Simulation summary

r²SCAN+rVV10 predicts that Pca2₁ HfO₂ with 6.25% Pb on cation sites, compensated by vacancies on 3.12% of O sites (fully relaxed, one Hf₃₀Pb₂O₆₂ SQS, lowest unconstrained polarization switching pathway found for 32 f.u.) (remark: not checked against measurements) has a polarization switching barrier of 30.4 meV per formula unit.

ωB97M-V//r²SCAN+rVV10 gives the etch step (*Si)2(*SiH)GeH + HF(g) → (*Si)(*SiH)GeHF + *SiH (HF breaking the Ge-Si back bond) on H-terminated Si₀.₅Ge₀.₅(100)-(2×1) surface with one H per dimer atom (four-coordinate germanium site, initial bond distances 1.54 Å to hydrogen and 2.40, 2.41 and 2.44 Å to silicon, 1.22 nm² cell) (remark: not checked against measurements; one random arrangement of the alloy) an initial-state adsorption energy E_ads (negative values indicate binding) of -0.21 eV and an energy of the product relative to the separated reactants of 0.28 eV.

r²SCAN predicts that an In atom (neighbours O at 2.05, 2.13, 2.13, 2.14 and 2.21 Å; nearest metal In at 3.04 Å; 5.75 Å from the defect) at an O vacancy holding two H (charge +1; as H2; the missing O was bonded to 2 In and 2 Zn; nearest metals In at 2.1 Å, Zn at 2.3 Å, In at 2.6 Å, Zn at 3.0 Å and Ga at 3.4 Å) in amorphous In-Ga-Zn-O (In:Ga:Zn = 1:1:2) (remark: a learned potential made the glass; it may ionize in a larger cell; this form is never the stable one in HSE06) has a s-channel spin population in the atom's projector augmented-wave sphere of 0.004 electrons, an α minus β p-electron population in the atom's PAW sphere of 0.001 electrons and an on-site d spin population (PAW sphere) of 0.001 electrons.

transition-state theory with Eckart tunneling on PBE0-D3(BJ)//ωB97X-D3(BJ) gives the gas-phase protolysis Cu(acac)2 + HI → Cu(acac)I + Hacac (Hacac: acetylacetone (enol), acac: acetylacetonate) (remark: the same calculation in ωB97M-V missed its lab check on rates; overstated, as the saddle lies below the reactants) a log10 of the high-pressure-limit rate constant (cm³ molecule⁻¹ s⁻¹) at 100 °C of -12.5, a log10 of the high-pressure-limit rate constant (cm³ molecule⁻¹ s⁻¹) at 200 °C of -12.8, a log10 of the high-pressure-limit rate constant (cm³ molecule⁻¹ s⁻¹) at 300 °C of -13.0 and a log10 of the high-pressure-limit rate constant (cm³ molecule⁻¹ s⁻¹) at 400 °C of -13.1.

r²SCAN+rVV10 predicts that a free-standing HfO₂ slab (parent phase: monoclinic P21/c, orientation: (010), cation layers: 2) (zero adsorbate coverage) (remark: not checked against measurements; it may have no barrier to the lower form; only metastable; the k-mesh can miss a band edge) has a two-surface average ionization energy (IE) of 7.51 eV, an E_vac − E_CBM averaged over both faces of 3.63 eV and a theoretical band gap (counting any surface states) of 3.88 eV.

HSE06 on r²SCAN geometries predicts that 3C-SiC (F-43m) with Bi on 1.56% of the C sites (7.6×10²⁰ cm⁻³) (periodic array of neutral dopants, at the undoped r2SCAN lattice, no spin-orbit coupling) (remark: not checked against measurements) has an electron–dopant coupling strength (RMS matrix element × cell volume, Δk = 1.44 Å⁻¹, 0.00 eV from the CB edge) of 200 eV Å³.

RPBE on r²SCAN+rVV10 geometries gives a RhAl(001)/PbTiO₃(001)/RhAl(001) capacitor (P4mm film, Rh-terminated electrodes) under short-circuit boundary conditions (16 cation planes thick, ending in TiO2 below and PbO above, CsCl-type RhAl strained to fit the film, abrupt single-domain model, polarized toward the top interface) (remark: not checked against measurements; the electrode is strained by up to 7.8%) an internal electric field along the film normal (positive along the polarization) of -0.9 MV/cm.

ωB97M-V//ωB97X-D3(BJ) predicts that gaseous Si(NH3) (name: amminesilicon) has a Si 3p character of the added electron's orbital in the dissociated anion of 99 % and a square root of the mean-square radius of the fragmented anion's excess-electron orbital of 2.0 Å.

HSE predicts that interstitial O in amorphous InGaZnO4 (cooled at 270 K/ps) (at a site where it rests at charge 0 as a peroxide ion, with O bonded to In at 2.17 Å, In at 2.23 Å, In at 2.24 Å, and O bonded to Ga at 1.90 Å, In at 2.25 Å) (remark: a learned potential made the glass; not checked against measurements, and a related check on crystals missed; the RPA puts such levels lower in energy; one site in one model) has an E_c − ε(0/2−) of 1.07 eV.

detailed balance with unit sticking on r²SCAN+rVV10//rev-vdW-DF2 predicts that CH2CCHC(CH2)OH adsorbed on Sc/Si-terminated ScSi(010) (axes c < a < b) (remark: the same calculation in rev-vdW-DF2 missed its lab check on binding energies) has a lg(k_des/s⁻¹) at T = 200 °C of -15.4, a lg(k_des/s⁻¹) at T = 300 °C of -9.5 and a lg(k_des/s⁻¹) at T = 400 °C of -5.4.

rev-vdW-DF2 gives RuF(ads) → Ru(ads) + F(ads) on O-covered Ru(0001) (11.8 O atoms/nm²) (slab area 1.02 × 10⁻¹⁴ cm² per cell) (remark: this method missed its lab check on clean surfaces' barriers; the top lies below the separated reactants or products) an E_TS − E_IS, with the adsorbed reactant as initial state of 0.96 eV and a ΔΔE_TS (covered − clean, each vs. gas phase) of 0.96 eV.

ωB97M-V//ωB97X-D3(BJ) predicts that the gas-phase DEA pathway from H₃PO₃ to the fragment anion OH⁻ and its neutral counterpart HOPHO (parent molecule: phosphonic acid) (remark: not checked against measurements) has a minimum energy thermochemically required for the reaction at 0 K of 3.36 eV.

HSE predicts that vanadium (V, which isn't a vacancy) on Zr's site in Pb2ZrTiO6 (R3m) (remark: less sure for a partly filled d or f shell; a charge may not be stable; the host's gap is unsure; this method missed its lab check) has an ε(1−/2−) − E_v of 2.99 eV and an E_c − ε(1−/2−) of 0.94 eV.

r²SCAN gives a Zn atom (bonded to 4 O; 3.47 Å from the defect) at interstitial H (charge -1; as a hydroxyl; nearest metals Zn at 2.2 Å, In at 2.5 Å, In at 2.6 Å, Ga at 2.7 Å and Zn at 2.7 Å) in amorphous In-Ga-Zn-O (In:Ga:Zn = 2:2:1) (remark: such values missed their lab check; a learned potential made the glass; metals trap two of the electrons, and in HSE06 such forms are almost never as stable as charge +1; includes a lasting rearrangement of the glass) a C_Q(⁶⁷Zn) of -17.3 MHz and a η_Q of 0.66.

optB86b-vdW predicts that an antiparallel bilayer of SnSe2 in AbC AcB stacking (at -2% biaxial strain, sites lettered from the bottom, anions in capitals) (remark: not checked against measurements) has a valence-band maximum (VBM) vs. vacuum above the slab of -5.835 eV and a conduction band minimum relative to the top vacuum level of -5.385 eV.

r²SCAN+rVV10//rev-vdW-DF2 predicts that Al(CH₃)₃F* + IrF₅* → Al(CH₃)₂F* + Ir(CH₃)F₅* on IrAl(110) (Al/Ir termination) (remark: the same calculation in rev-vdW-DF2 missed its lab check; probably too high; only an estimate, as no saddle converged) has a reaction barrier referenced to the separately adsorbed reactants of 1.64 eV.

HSE06 on r²SCAN geometries predicts that an extra Ru atom in amorphous sp²-bonded BN (charge -1, Fermi level at mid-gap, mean over cells' lowest sites) (remark: not checked against measurements; the glass is a bond-switching model; the glass settled further in some cells) has an incorporation energy relative to an isolated Ru atom of -2.71 eV.

rev-vdW-DF2 predicts that the reaction Al(N(CH3)2)(CH3)2* → Al(N(CH3)2)(CH3)* + CH3* on Mo(321) (remark: this method puts whole depositions too far uphill) has a reaction energy for separately adsorbed reactants and products of -0.61 eV.

r²SCAN gives F on C's site next to P on C's site in 4H-SiC (P63mc) (4H polytype, charge +2, on the C site with 4 Si at 1.89 Å, atom: F with 2 Si at 1.80 to 1.82 Å, part of the defect) a QTAIM atomic charge of F in the ground state of -0.98 e.

HISS predicts that the N_O defect in a-In-Zn-O (In/Zn = 1/3) (O site originally coordinated by three In (2.08, 2.11, 2.35 Å) and one Zn (2.15 Å)) (remark: a learned potential made the glass; not checked against measurements, and a related check on crystals missed; one site in one model) has an energy of reaction of ½N₂ with the oxygen vacancy of charge 0 to give a filled site of charge -1 (Fermi level at the bottom of the conduction band, negative if energetically favourable) of 0.78 eV and an energy of reaction of ½N₂ with the oxygen vacancy of charge +2 to give a filled site of charge -1 (Fermi level at the bottom of the conduction band, negative if energetically favourable) of 0.69 eV.

PBEsol on HSE06 geometries gives Ca on In's site in bixbyite In2O3 (Ia-3) (charge 0, spin 1/2, on the In site with 6 O at a mean 2.18 Å, about C1 symmetry, nucleus: In with 6 O at 2.12 to 2.24 Å, 2.23 Å from the atom with the most spin) (remark: a lower, rearranged state exists) a ¹¹⁵In nuclear quadrupole coupling constant of 149 MHz and a spin density integrated over the atom's Voronoi cell of -0.004 electrons.

ωB97M-V/SMD//B3LYP-D4 predicts that the aqueous cleavage of the Si-H bond of Si(OH)-H on an edge of a ten-atom cage cut from silicon and capped with H, as on a (100) face (a cluster model of silicon) by HF (with 3 extra explicit water molecules and 1 M etchant, via an associative route) (remark: this method missed its lab check) has an electronic energy change on forming the reactant complex from the isolated reactants of -38.0 kJ/mol, an E_el(TS1) − E_el(separated reactants) for Si–F bond formation with 2 H transfers of -5.9 kJ/mol, an adduct-intermediate electronic energy measured from the reactants at infinite separation of -10.7 kJ/mol, a ΔE_el(TS2, Si–H cleavage + H transfer) vs. separated reactants of 20.6 kJ/mol and a relative electronic energy of the product complex (separated reactants set to zero) of -107.7 kJ/mol.

optB88-vdW//rev-vdW-DF2 gives the reaction CH3CHOH* → CH2CHOH* + H* on W(110) (remark: not checked against measurements) a reaction energy for separately adsorbed reactants and products of -0.55 eV.

r²SCAN+rVV10 predicts that wurtzite GaN co-doped with Mg (12.5% of cation sites) and Mo (4.17% of cation sites) (zero stress, one Ga₄₀Mg₆Mo₂N₄₈ special quasirandom structure (SQS)) has a mean Z*_⊥(N), perpendicular to c of -2.62 e and a mean Z*_zz of N (z ∥ c) of -2.78 e.

transition-state theory on r²SCAN+rVV10 gives the reaction Si-C + H2 → Si-H + H-C of one molecule with one Si-C bond in amorphous hydrogenated silicon carbide (a-SiC:H) containing 42 at.% hydrogen (Si₄₀C₄₄H₆₀ model) (at one typical 1.88 Å bond of the attacked SiC4 unit, leaving-group C attached to 2 H and 2 Si, its other bonds at 107°, 108° and 111° to this one) (remark: not checked against measurements; the glass is a bond-switching model; other bonds change too; no tunnelling or back reaction) a log10 of the frequency factor in s⁻¹ at 25 °C, zero-point term included of 9.6, a log₁₀ k (k in s⁻¹, from the reactant complex, 400 °C) of -11.6, a log10 of the rate in s⁻¹, normalized per bond, at the equilibrium gas loading for 1 bar and 400 °C of -14.4, a log10 of the frequency factor in s⁻¹ at 400 °C, zero-point term included of 9.6, a log₁₀ k (k in s⁻¹, from the reactant complex, 900 °C) of -2.8 and a log10 of the rate in s⁻¹, normalized per bond, at the equilibrium gas loading for 1 bar and 900 °C of -5.5.

LDA gives polar orthorhombic (Pca21) ZrO₂ with 12.5% Si on the cation sites, the dopants filling adjacent cation planes in turn, normal to the a axis (stress-free Zr₂₈Si₄O₆₄ cell, monodomain, 1 = long axis, 3 = polarization direction with fluorite as the nonpolar reference) (remark: not checked against measurements) a C11 of 346 GPa, a C22 of 374 GPa, a C33 of 377 GPa, a C23 of 142 GPa, a C13 of 144 GPa and a C12 of 162 GPa.

LAK predicts that Sr₄Bi₃ (I4̄3d) (r2SCAN lattice parameters and atomic positions) (remark: without dispersion, so weakly bound layers or chains may lie too far apart) has a resistivity–mean free path product, constant-λ approximation of 40.8 ×10⁻¹⁶ Ω m².

rev-vdW-DF2 gives adsorbed CH₃C(CH)CH₃ on Si-terminated TaSi₂(101̄2) a smallest bond length between C of the adsorbate and Si of the surface of 1.87 Å, a smallest bond length between C of the adsorbate and Ta of the surface of 2.47 Å and a maximum C–C bond distance in the adsorbate of 1.50 Å.

transition-state theory on rev-vdW-DF2//r²SCAN+rVV10 predicts that AlCl3 adsorbed on a full inhibitor layer of (dimethylamino)trimethylsilane (bound by SiMe3(NMe2) + H* → SiC3H9* + C2H7N; 0.7 per nm²) on methylated a-SiO₂ representing SiOCH, with surface densities of 2.8 nm⁻² for Si-CH₃ and 1.4 nm⁻² for OH (1.45 nm² of surface per supercell) (remark: not checked against measurements; one patch of a glass that a learned potential made; the slab may have a lower form; with estimated vibrations) has an Arrhenius activation energy E_a,des for desorption of the intact molecule, T = 250 °C of 0.98 eV, a 150 °C rate constant for desorption as the intact molecule, as log10(k/s⁻¹) of 6.3, a 250 °C rate constant for desorption as the intact molecule, as log10(k/s⁻¹) of 8.6 and a 350 °C rate constant for desorption as the intact molecule, as log10(k/s⁻¹) of 10.1.

PBEsol ΔSCF on HSE06+D3(BJ) geometries gives an O atom (bonded to 2 Al at 1.71 to 1.72 Å with an angle of 116°; 1.4 Å into the amorphous Al2O3 from the interface) in a stack of single-layer MoS₂ with an amorphous Al₂O₃ overlayer (remark: atoms' shifts narrowly missed their lab check; one small model of the interface) a ΔBE(O 1s) vs. the amorphous Al₂O₃ interior mean of -0.79 eV, an O 1s XPS shift (initial-state part, referenced to the average peak position inside the amorphous Al₂O₃ film) of -0.56 eV and a ΔBE(O 1s) from final-state screening (vs. a-Al₂O₃ interior average) of -0.23 eV.

HSE06 on r²SCAN geometries (VASP) gives Sb on Si's site at the coherent twin boundary on (111) in Si (Fd-3m) (charge 0, with its carrier, as in a heavily doped crystal) (remark: not checked against measurements; the cell has little or no gap) a ΔE_seg (site adjacent to the fault plane, nearest position, negative = segregation favored) of -0.043 eV.

scalar-relativistic r²SCAN gives the Cu + Mo system (two neutral atoms in free space) (best candidate found for the electronic ground state) an excitation energy from the lowest to the next electron configuration found at 1.4 Å of 0.38 eV, an excitation energy from the lowest to the next electron configuration found at 1.5 Å of 0.62 eV and an excitation energy from the lowest to the next electron configuration found at 1.6 Å of 0.87 eV.